Calculated properties

| Compound | Space group | Functional | Remark | Result |
|---|---|---|---|---|
| orthorhombic Bi4Sc5Te | Immm | PET-MAD-S 1.6 (machine-learned potential) | - | bulk modulus K 58 GPa |
| C3HClTe3 | P21/c | rVV10 | without LO-TO splitting | highest optical phonon frequency at Γ 3086 cm⁻¹ |